{"compound": "BiSF", "space_group": "Pnma", "system": "2D sheet, thickness of 3 layers", "method": "HSE06+D3(BJ)", "computed smallest direct gap [eV]": 2.697}